- ordered Sr₀.₅Ca₀.₅S (#123): r²SCAN+rVV10 shear modulus G 39.4 GPa, modulus of elasticity in tension 96.5 GPa, lateral contraction ratio ν 0.22, mass per unit volume 3.17 g/cm3, hydrostatic bulk modulus 58.3 GPa, universal anisotropy factor AU 0.47
- La₃Au₄Zn₄ (#71): r2SCAN compression modulus 82 GPa
- Ca₂Sc₂Bi₂S (#139): r²SCAN+rVV10 magnitude of e²qQ/h at the Sc site 35.0 MHz, highest pure quadrupole resonance frequency of scandium 7.39 MHz, EFG Vzz (Bi) -11.4 ×10²¹ V/m², electric field gradient asymmetry η at the bismuth nucleus 0.00, magnitude of e²qQ/h at the Bi site 117 MHz, highest pure quadrupole resonance frequency of bismuth 19.5 MHz
- C₂₄H₃₄N₂O₁₀ (#2): HSE06 calculated bandgap energy 3.91 eV
- BaSr2Ge3S9 (P-1): r²SCAN+rVV10 shifted to the HSE06 gap direct absorption onset at α = 1 μm⁻¹ 3.68 eV, calculated offset of the absorption onset above the band gap 0.28 eV, direct absorption onset at α = 10 μm⁻¹ 3.93 eV, direct absorption coefficient at 589 nm 0.00 per μm, ideal solar cell efficiency for a 0.5 μm thick absorber with direct absorption only 0.8 %
- CsHfSe₂F (#11): r²SCAN+rVV10 energy above hull (E_hull) 0.0 meV/atom, E_coh 5.01 eV per atom, mass per unit volume 5.82 g/cm3, formation energy with SOC -2.261 eV per atom
- SnTaO₃ (#5): r2SCAN mean Sn Bader volume 28.6 Å3, mean Ta Bader volume 9.1 Å3, mean O Bader volume 15.2 Å3
- Ta₇V₆ (#166): r2SCAN DOS at EF 1.09 per eV per atom
- Ca₂Fe₂Ni₁₅ (#166): r2SCAN closest Fe–Fe contact distance 2.30 angstrom, closest Ni–Ni contact distance 2.36 angstrom, minimum calcium–nickel bond distance d_min 2.94 angstrom
- Ag₂ZnGa (#123): r2SCAN minimum silver–zinc bond distance d_min 2.73 angstrom, minimum silver–gallium bond distance d_min 2.80 angstrom
- NbPt12Zn3 (P4/mmm): r2SCAN 4d orbital population per Nb atom (occupied states) 4.1, Nb 4d-band center vs. EF (occupied states) -3.92 eV, 5d orbital population per Pt atom (occupied states) 9.0, Pt 5d-band center vs. EF (occupied states) -3.49 eV, 3d orbital population per Zn atom (occupied states) 10, Zn 3d-band center vs. EF (occupied states) -7.07 eV
- Zr₄ON (#15): r2SCAN compression modulus 155 GPa
- V₂Pd₈In (#12): r2SCAN avg. Bader charge (V) 1.20 e, avg. Bader charge (Pd) -0.40 e, avg. Bader charge (In) 0.80 e
- Cs2CeUSe6 (Fm-3m): r²SCAN+rVV10 electron density-of-states effective mass 35 m_e, 300 K effective density of conduction-band states NC 5.2e+21 cm^-3, E_CB2 − E_CB1 0.04 eV, mh* 0.46 m_e, effective hole mass for density of states calculations 2.3 m_e, effective density of states in the valence band at 300 K 8.9e+19 cm^-3
- Ti6In2CO (Fm-3m): r2SCAN volume-normalised absorption cross-section of a small spherical particle in water over 400–700 nm 12 μm²/μm³, volume-normalised absorption cross-section of a small spherical particle in water over 700–1350 nm 5.5 μm²/μm³
- CoSn4 (P3121): r2SCAN volume-normalised absorption cross-section of a small spherical particle in water over 400–700 nm 6.9 μm²/μm³, volume-normalised absorption cross-section of a small spherical particle in water over 700–1350 nm 2.2 μm²/μm³
- Nb₄MoGe₃ (#140): r2SCAN reflectivity for light of wavelength 450 nm 53 %, reflectivity for light of wavelength 550 nm 55 %, reflectivity for light of wavelength 633 nm 57 %, reflectivity for light of wavelength 650 nm 58 %
- (S₈)₃(AsI₃) (#160): r²SCAN+rVV10 B/G ratio 1.66, longitudinal speed of sound 2.79 km/s, transverse acoustic velocity 1.61 km/s, average speed of sound 1.79 km/s, θD 177 K, minimum lattice thermal conductivity 0.37 W m-1 K-1
- CaNi₂O₃(O₂) (#59): r²SCAN+U elastic constant C44 15.4 GPa, elastic constant C55 25.9 GPa, elastic constant C66 58.9 GPa
- ordered Rb₀.₅Na₁.₅CuAs (#6): r²SCAN shifted to the HSE06 gap real part of the refractive index at 589 nm with the electric field 24° off the a axis 2.81, refractive index at 589 nm at 39° to the c axis 3.34, b-axis refractive index at 589 nm 4.09
- NiRh₆Zn (#12): r2SCAN (remark: metallic, and in good metals electrons carry most of the heat) B/G ratio 2.11, longitudinal speed of sound 5.89 km/s, transverse acoustic velocity 3.18 km/s, average speed of sound 3.55 km/s, θD 445 K, minimum lattice thermal conductivity 1.2 W m-1 K-1
- Cs₄AcU₃Se₈ (#166): r²SCAN+rVV10 5p orbital population per Cs atom (occupied states) 6.0, Cs 5p-band center vs. VBM (occupied states) -10.13 eV, 6d orbital population per Ac atom (occupied states) 1.8, 5f orbital population per Ac atom (occupied states) 0.4, Ac 5f-band center vs. VBM (occupied states) -3.14 eV, 6d orbital population per U atom (occupied states) 1.9
- MgPd₄Ga₃ (#146): r2SCAN minimum palladium–gallium bond distance d_min 2.56 angstrom, minimum magnesium–palladium bond distance d_min 2.66 angstrom
- Sr3Hf2ZrAs6 (C2/m): r2SCAN calculated bandgap energy 0.00 eV